First-principles data

An O atom (bonded to 2 In and 1 Ga; 2.57 Å from the defect) at interstitial H (charge -1; as H on metal; nearest metals In at 1.9 Å, In at 2.0 Å, Zn at 2.7 Å, Ga at 2.9 Å and In at 3.4 Å) in amorphous 3:1:1 indium-gallium-zinc oxide was studied in r2SCAN (remark: such values missed their lab check; a learned potential made the glass; usually not the lowest form at this charge; the sign means little, as η is near 1), where its C_Q(¹⁷O) equals -5.21 MHz and its electric-field-gradient (EFG) asymmetry η equals 0.96.

Within transition-state theory with Eckart tunneling on PW6B95-D3(BJ)//ωB97X-D3(BJ), the protolytic elimination of HCl from CoCl2 + HCOOH to form Co(HCOO)Cl in the gas phase (remark: the same calculation in ωB97M-V missed its lab check on rates; overstated, as the saddle lies below the reactants) is found to have a log₁₀ of the rate coefficient in cm³ molecule⁻¹ s⁻¹ at 100 °C in the high-pressure limit of -10.8, a log₁₀ of the rate coefficient in cm³ molecule⁻¹ s⁻¹ at 200 °C in the high-pressure limit of -11.2, a log₁₀ of the rate coefficient in cm³ molecule⁻¹ s⁻¹ at 300 °C in the high-pressure limit of -11.5 and a log₁₀ of the rate coefficient in cm³ molecule⁻¹ s⁻¹ at 400 °C in the high-pressure limit of -11.7.

solid Re(C7H11)(CO)3 (C7H11 has SMILES C=C(C)[CH-]C(=C)C) (molecular crystal, sp. gr. P21/m, Z(primitive) = 2, assumed isotypic with the Mn analogue) was studied in PBE0-D4//rev-vdW-DF2 (remark: the same calculation in rev-vdW-DF2 missed its lab check on differences between like compounds; melting and decomposition are ignored; this method overstates metal-organics' vapor pressures, on average over tenfold), where its log₁₀(P_sat/Pa) at 25 °C equals 1.3, its log₁₀(P_sat/Pa) at 75 °C equals 3.3, its log₁₀(P_sat/Pa) at 125 °C equals 4.9 and its temperature for a sublimation pressure of 1 Torr equals 317 K.

Within r2SCAN, an O atom (bonded to 2 Ga and 2 Zn; 3.98 Å from the defect) at an O vacancy with two H 3.4 and 5.8 Å away (charge +2; as one H on metal and a hydroxyl; the missing O was bonded to 2 Ga and 1 Zn; the metals nearest to the vacant site are Ga at 1.7 Å, Ga at 2.0 Å, Zn at 2.2 Å, Ga at 3.3 Å and Zn at 3.4 Å) in a-Ga-Zn-O (cation ratio Ga:Zn = 2:1) (remark: not checked against measurements; a learned potential made the glass; includes a lasting rearrangement of the glass; without the cell's charged background, about 0.2 eV higher per unit of positive charge; with the core hole its sign may differ) is found to have an initial-state contribution to the O 1s binding energy shift from the average over O atoms in the defect-free film of -0.10 eV and an initial-state O 1s core-level shift (CLS) from the same atom's binding energy in the pristine structure of -0.04 eV.

heavily doped InAs (F-43m) with 3.12% substitution of In by Y ([Y] = 5.6×10²⁰ cm⁻³) (periodic doping with neutral atoms, cell held at the pristine r2SCAN+rVV10 size and shape) was studied in r2SCAN (remark: not checked against measurements), where its average relative change in lattice parameter for an unconstrained cell equals 0.202 %, its linear lattice strain per unit dopant concentration equals 3.63 Å3 and its calculated strain-induced band-gap shift (dopant lattice strain only) equals -0.033 eV.

Within RPBE, tetragonal diplatinum silicide (I4/mmm, No. 139) (tensile loading in the [001] direction, uniaxial stress state) (remark: past the first instability in r2SCAN) is found to have a tensile Cauchy stress σ at a strain of 17.5% of 21.4 GPa, a tensile Cauchy stress σ at a strain of 20% of 23.5 GPa, a tensile Cauchy stress σ at a strain of 22.5% of 25.3 GPa, a tensile Cauchy stress σ at a strain of 25% of 27.1 GPa, a tensile Cauchy stress σ at a strain of 27.5% of 28.4 GPa and a tensile Cauchy stress σ at a strain of 30% of 29.2 GPa.

An O atom (bonded to 2 In and 2 Zn; 3.29 Å from the defect) at interstitial H (charge -1; as H on metal; nearest metals Zn at 1.6 Å, In at 1.8 Å, Zn at 2.3 Å, Zn at 3.3 Å and In at 3.4 Å) in a-In-Zn-O (cation ratio In:Zn = 1:2) was studied in r2SCAN (remark: not checked against measurements; a learned potential made the glass; usually not the lowest form at this charge; without the cell's charged background, about 0.2 eV higher per unit of positive charge; with the core hole its sign may differ), where its initial-state contribution to the O 1s binding energy shift from the average over O atoms in the defect-free film equals 0.11 eV and its initial-state O 1s core-level shift (CLS) from the same atom's binding energy in the pristine structure equals -0.27 eV.

Within finite-field PBEsol, those unreacted O-H bonds that were held in place (3 per cell) around the step O-Hf(C5H5)(OH)2* + H2O → O-Hf(OH)3* + CpH (earlier: HfCp(NMe2)3 binds at O-H and loses NMe2 as HNMe2, then H2O replaces the grafted group's NMe2 with OH, releasing HNMe2 (twice)) on α-cristobalite SiO2(101) with 4.9 single silanols per nm² (1.6 nm² cell) (remark: not checked against measurements; the product may have lower forms; each bond is taken as a local mode) is found to have a ΣI_IR of their stretches (after the step, E ∥ surface normal) of 19 km/mol.